Computed values

Calculations on Fe₄CoPtNi₄ (Pm, no. 6) ((001) plane strained biaxially by +3%) with MACE-MPA-0 (machine-learned potential) yield a strain energy E_s of 22.28 meV/atom and an average in-plane stress (σ_xx + σ_yy)/2 (tensile > 0) of 9.224 GPa. Calculations on Fe3Co5 (Pmm2) (+0.75% uniaxial strain along [001]) with EAM (force field) yield a strain energy E_s of 0.269 meV/atom and a longitudinal stress in uniaxial tension (+) or compression (−) of 1.170 GPa. With PBE, we obtain for ordered Ge₀.₈Si₀.₂ (C2/m, no. 12) ((100) plane strained biaxially by -1.6%) a strain energy E_s of 5.921 meV/atom and an average in-plane stress (σ_xx + σ_yy)/2 (tensile > 0) of -2.583 GPa. With MACE-MPA-0 (machine-learned potential), we obtain for InGaTe2 (I222) (+2% biaxial strain in the (010) plane) a strain energy E_s of 3.432 meV/atom and an average in-plane stress (σ_xx + σ_yy)/2 (tensile > 0) of 0.868 GPa. With revTPSS, we obtain for InSb (indium monoantimonide) (under uniaxial strain of +2% in the [001] direction) a strain energy E_s of 1.317 meV/atom and a longitudinal stress in uniaxial tension (+) or compression (−) of 0.747 GPa. With PET-OMAD-S (machine-learned potential), we obtain for ordered CsSn₀.₅Ge₀.₅I₃ (P4/m, no. 83) (under uniaxial strain of -3% in the [100] direction, other dimensions fixed) a strain energy E_s of 3.311 meV/atom and a longitudinal stress in uniaxial tension (+) or compression (−) of -0.842 GPa. With PET-OMat-S (machine-learned potential), we obtain for Zr₆FeTe₂ (P-62m, no. 189) (under uniaxial strain of +3% in the [1-100] direction) a strain energy E_s of 6.504 meV/atom and a longitudinal stress in uniaxial tension (+) or compression (−) of 3.253 GPa. Calculations on Ca₃PbF₈ (Cmmm, no. 65) ((001) plane strained biaxially by +1.5%) with PET-MAD-S 1.6 (machine-learned potential) yield a strain energy E_s of 2.433 meV/atom and an average in-plane stress (σ_xx + σ_yy)/2 (tensile > 0) of 1.795 GPa. Calculations on YScInN₃ (P-3m1, no. 164) ((0001) in-plane biaxial strain of +3%, no out-of-plane cell relaxation) with PBE (remark: doubtful) yield a strain energy E_s of 28.60 meV/atom. With PBE, we obtain for Y2Sc3N5 (C2/m) (-1.5% biaxial strain in the (001) plane) a strain energy E_s of 7.899 meV/atom and an average in-plane stress (σ_xx + σ_yy)/2 (tensile > 0) of -6.425 GPa. With MACE-MPA-0+D3(BJ) (machine-learned potential), we obtain for ordered W₀.₅Mo₀.₅S₂ (P-3m1, no. 164) ((0001) plane strained biaxially by +0.5%) a strain energy E_s of 0.940 meV/atom and an average in-plane stress (σ_xx + σ_yy)/2 (tensile > 0) of 1.664 GPa. Calculations on HfSnS₄ (P2/m, no. 10) ((100) plane strained biaxially by +3%) with SevenNet-l3i5+D3(BJ) (machine-learned potential) yield a strain energy E_s of 16.39 meV/atom and an average in-plane stress (σ_xx + σ_yy)/2 (tensile > 0) of 3.779 GPa. With PBEsol, we obtain for Cd3MgZn2O6 (P31m) (-1% uniaxial strain along [11-20]) a strain energy E_s of 0.336 meV/atom and a longitudinal stress in uniaxial tension (+) or compression (−) of -0.740 GPa. Calculations on TiTaAl₆ (P4/mmm, no. 123) ((001) plane strained biaxially by +1%) with EAM (force field) (remark: doubtful: it relaxed to a cell whose proportions differ from the given one's by over 8%) yield a strain energy E_s of 0.571 meV/atom and an average in-plane stress (σ_xx + σ_yy)/2 (tensile > 0) of 0.609 GPa. With PET-OMat-S (machine-learned potential), we obtain for Ru₉Rh (P-6m2, no. 187) ((0001) plane strained biaxially by +2.4%) a strain energy E_s of 26.92 meV/atom and an average in-plane stress (σ_xx + σ_yy)/2 (tensile > 0) of 12.04 GPa. Calculations on Hf₄CN (I-4m2, no. 119) ((001) plane strained biaxially by -0.75%) with PET-OMat-S (machine-learned potential) yield a strain energy E_s of 2.314 meV/atom and an average in-plane stress (σ_xx + σ_yy)/2 (tensile > 0) of -3.099 GPa. Calculations on FeCo₃ (Pmm2, no. 25) ((010) plane strained biaxially by -2%) with SevenNet-l3i5 (machine-learned potential) yield a strain energy E_s of 6.516 meV/atom and an average in-plane stress (σ_xx + σ_yy)/2 (tensile > 0) of -4.608 GPa. Calculations on ordered Cd₀.₅Mg₀.₅S₀.₅Te₀.₅ (R3m, no. 160) ((10-10) plane strained biaxially by +2%) with PBE yield a strain energy E_s of 4.550 meV/atom and an average in-plane stress (σ_xx + σ_yy)/2 (tensile > 0) of 1.302 GPa. With PBEsol, we obtain for tiemannite (mercury(II) selenide) ((111) plane strained biaxially by -2.4%) a strain energy E_s of 9.100 meV/atom and an average in-plane stress (σ_xx + σ_yy)/2 (tensile > 0) of -1.976 GPa. With MACE-MPA-0 (machine-learned potential), we obtain for Fe₂PtPd (P4/mmm, no. 123) ((100) plane strained biaxially by -1%) a strain energy E_s of 1.942 meV/atom and an average in-plane stress (σ_xx + σ_yy)/2 (tensile > 0) of -2.240 GPa. Calculations on Ba₂SnTiO₆ (Fm-3m, no. 225) (under uniaxial strain of -2% in the [110] direction) with PBEsol yield a strain energy E_s of 4.662 meV/atom and a longitudinal stress in uniaxial tension (+) or compression (−) of -5.451 GPa. Calculations on tetragonal CsAuCl3 perovskite (I4/mmm) (+2.4% uniaxial strain along [001]) with PBE yield a strain energy E_s of 1.191 meV/atom and a longitudinal stress in uniaxial tension (+) or compression (−) of 0.468 GPa. Calculations on Pb₃Ti₂SnO₉ (P4mm, no. 99) ((001) plane strained biaxially by -0.8%) with r²SCAN yield a strain energy E_s of 0.305 meV/atom and an average in-plane stress (σ_xx + σ_yy)/2 (tensile > 0) of -0.571 GPa. Calculations on NiAuSn₈ (C222, no. 21) ((001) plane strained biaxially by +2%) with LDA (remark: doubtful) yield a strain energy E_s of 7.627 meV/atom.